Simulation summary

When holes in Ca3GeO in Pnma is calculated with HSE06 with spin–orbit coupling, the Seebeck coefficient α for a doping density of 1e+18/cm³ at 600 K is 474 μV/K, the Seebeck coefficient α for a doping density of 1e+19/cm³ at 600 K is 286 μV/K, the Seebeck coefficient α for a doping density of 1e+20/cm³ at 600 K is 137 μV/K and the Seebeck coefficient α for a doping density of 1e+21/cm³ at 600 K is 51 μV/K.

When Sr2Cu2ZnO2S2 in I4/mmm is calculated with r2SCAN (remark: without LO-TO splitting), the highest optical phonon frequency at Γ is 548 cm^-1.

When double perovskite TmSr2SbO6 is calculated with r2SCAN, the square root of the a-axis mean-square displacement of Sb at 298 K is 0.051 Å, the RMS atomic displacement (Sb, b axis, 298 K) is 0.051 Å, the u_rms,∥c(Sb, 298 K) is 0.050 Å, the square root of the a-axis mean-square displacement of O at 298 K is 0.086 Å, the RMS atomic displacement (O, b axis, 298 K) is 0.090 Å and the u_rms,∥c(O, 298 K) is 0.087 Å.

When the In 3d core level of luzonite-type In0.75Ga0.25As in P-43m, no. 215 (reference: indium, in space group 139) is calculated with r2SCAN, the electron binding energy with the valence band edge E_v taken as zero is 443.90 eV, the core-level shift (CLS) is 0.00 eV, the core-level shift in the initial-state approximation is -0.49 eV and the screening correction to the initial-state core-level shift is 0.50 eV.

We ran r2SCAN with spin–orbit coupling on electrons in monoclinic wolframite scandium niobate and found that its maximum PF/τ at 300 K is 19 ×10¹⁰ W/(m K² s), its maximum PF/τ at 600 K is 36 ×10¹⁰ W/(m K² s) and its maximum PF/τ at 900 K is 38 ×10¹⁰ W/(m K² s).

When triclinic VAgP2Se6 in P1, no. 1 is calculated with r2SCAN+rVV10, the magnetic moment on the vanadium atom is 1.84 μ_B.

When holes in orthorhombic Ga3LaSrO7 in Cmm2, no. 35 is calculated with r2SCAN with spin–orbit coupling, the Seebeck coefficient α for a doping density of 1e+18/cm³ at 900 K is 798 μV/K, the Seebeck coefficient α for a doping density of 1e+19/cm³ at 900 K is 600 μV/K, the Seebeck coefficient α for a doping density of 1e+20/cm³ at 900 K is 402 μV/K and the Seebeck coefficient α for a doping density of 1e+21/cm³ at 900 K is 209 μV/K.

We ran r2SCAN with spin–orbit coupling on electrons in tetragonal CuRbC2 in P42/mmc, no. 131 and found that its Seebeck coefficient α for a doping density of 1e+18/cm³ at 300 K is -392 μV/K, its Seebeck coefficient α for a doping density of 1e+19/cm³ at 300 K is -205 μV/K, its Seebeck coefficient α for a doping density of 1e+20/cm³ at 300 K is -110 μV/K and its Seebeck coefficient α for a doping density of 1e+21/cm³ at 300 K is -43 μV/K.

When monoclinic PdPrKO3 in C2/m, no. 12 is calculated with r2SCAN, the square root of the a-axis mean-square displacement of Pd at 298 K is 0.063 Å, the RMS atomic displacement (Pd, b axis, 298 K) is 0.056 Å, the u_rms,∥c(Pd, 298 K) is 0.084 Å, the square root of the a-axis mean-square displacement of O at 298 K is 0.084 Å, the RMS atomic displacement (O, b axis, 298 K) is 0.080 Å and the u_rms,∥c(O, 298 K) is 0.109 Å.

We ran r2SCAN with spin–orbit coupling on holes in monoclinic TiBaGe2O7 in C2, no. 5 and found that its Seebeck coefficient α for a doping density of 1e+18/cm³ at 300 K is 653 μV/K, its Seebeck coefficient α for a doping density of 1e+19/cm³ at 300 K is 456 μV/K, its Seebeck coefficient α for a doping density of 1e+20/cm³ at 300 K is 265 μV/K and its Seebeck coefficient α for a doping density of 1e+21/cm³ at 300 K is 118 μV/K.

When orthorhombic Pt2PdFeO6 in Cmmm, no. 65 (calculated at 600 K) is calculated with r2SCAN+U, the median free path ℓ of the phonons that carry heat is 49 nm, the median speed of heat-carrying phonons is 3.1 km/s and the κ-weighted median phonon relaxation time is 12 ps.

When SrCo(AsO4)(OH) in P212121 is calculated with r2SCAN+U and HSE06 (remark: signs depend on the cell's orientation), the piezoelectric coefficient d14 is -1.8 pC/N, the piezoelectric coefficient d25 is -0.2 pC/N and the piezoelectric coefficient d36 is -2.5 pC/N.

We ran r2SCAN+rVV10 and r2SCAN on Ba3AlAs3 in Cmce and found that its strongest IR peak position is 303 cm^-1, its intensity of the strongest IR band is 400 km/mol, its total IR intensity is 2209 km/mol and its max. polar LO freq. is 344 cm^-1.

We ran r2SCAN on cubic ordered Mg0.125Zn0.875Se in F-43m, no. 216 and found that its VBM shift per unit temperature at 300 K excluding lattice expansion is 0.18 meV/K, its shift of the valence band top due to zero-point vibrations in a fixed cell is 42 meV and its fixed-lattice ΔE_VBM(300 K) is 80 meV.

We ran r2SCAN+U on orthorhombic PbCrO4B in Pnma, no. 62 and found that its centroid of the Pb-projected phonon DOS is 92 cm^-1, its centroid of the Cr-projected phonon DOS is 324 cm^-1, its centroid of the B-projected phonon DOS is 885 cm^-1 and its centroid of the O-projected phonon DOS is 500 cm^-1.

We ran r2SCAN+rVV10 on orthorhombic CoRb2Se2 in Ibam, no. 72 and found that its theoretical E_g is 1.59 eV.